Simulation summary

formula, symmetry, theory, remark, result
LuTaO4, No. 115, r2SCAN, doubtful, electron effective mass m* 0.74 mₑ
PbGeO2, No. 36, SevenNet-l3i5 (machine-learned potential), -, average volume per atom 17.1 Å³ per atom